polar orthorhombic (Pca21) HfO2 with Al on 3.12% of the cation sites and V on 3.12% of the cation sites (stress-free, one quasi-random Hf30AlVO64 cell, uniform polarization reversal with the polar and spacer layers swapping roles) was studied in LDA (remark: not checked against measurements), where its ferroelectric switching barrier equals 90.0 meV per formula unit, its energy of the switched state relative to the initial state, with the dopant sites unchanged equals -2.1 meV per formula unit and its ½ΔP on switching, c-axis component equals 52.0 μC cm⁻².